Compound	System	Theory	Remark	Etch product desorption energy [eV]
fivefold-coordinated site on the α-AlF3 (01-12) surface	reaction AlCl2* + F* → Al vacancy + AlFCl2(g) at a top Al atom (originally bonded to 5 F), lateral cell area of 1.92 nm²	RPBE//r²SCAN+rVV10	not checked against measurements; a state may be metastable	1.74
bare a-Al2O3	reaction Al(acnac)3* + 3 H* (on O) → Al vacancy holding 3 H + Al(acnac)3(g) (acnac = 4-iminopent-2-en-2-olate) at a top Al atom (originally bonded to 3 O), lateral cell area of 1.11 nm²	ωB97M-V//r²SCAN+rVV10	not checked against measurements; a state may be metastable; crowded by its periodic images; one patch of a glass that a learned potential made	3.09
chlorinated monoclinic HfO2(-111), with 9.2 Cl per nm²	reaction HfH* + 3 Cl* → Hf vacancy + HfHCl3(g) at a top Hf atom (originally bonded to 4 O and 3 Cl), 1.31 nm² cell	rev-vdW-DF2//r²SCAN+rVV10	not checked against measurements; includes the strain of a crowded layer; may include a rearrangement of the surface	2.11
(100) HfF4	reaction Hf(NMe2)2* + 2 F* → Hf vacancy + HfF2(NMe2)2(g) at a top Hf atom (originally bonded to 6 F), lateral cell area of 1.52 nm²	r²SCAN+rVV10	not checked against measurements; a state may be metastable	4.23
adsorbate-free wurtzite ZnO(10-10)	reaction Zn(SCH3)2* + 2 H* (on O) → Zn vacancy holding 2 H + Zn(SCH3)2(g) at a top Zn atom (originally bonded to 3 O), lateral cell area of 1.34 nm²	HSE06-D3(BJ)//r²SCAN+rVV10	not checked against measurements; a state may be metastable	3.72